compound & system & functional & remark & electric quadrupole coupling constant C_Q of the O-17 nucleus [MHz] \\
\hline
amorphous InGaZnO4 & O atom (bonded to 2 In and 1 Ga; 2.89 Å from the defect) at an O vacancy holding one H (charge +1; as H on metal; the missing O was bonded to 2 Ga and 1 Zn; nearest metals Ga at 1.8 Å, Zn at 2.0 Å, Ga at 2.8 Å, In at 2.9 Å and In at 3.4 Å) & HSE06 on r2SCAN geometries & such values missed their lab check; a learned potential made the glass; includes a lasting rearrangement of the glass & -5.42 \\